Calculations on Sc5Co2Cu in I4/mcm with r²SCAN yield a magnetisation μ0M of 0.034 T and a spin polarisation at the Fermi level of -5 %.
Calculations on Cr2La2NSi2 in No. 12 with r²SCAN yield an average Bader charge of La of 1.49 e, an average Bader charge of Cr of 0.61 e, an average Bader charge of Si of -1.24 e and an average Bader charge of N of -1.72 e.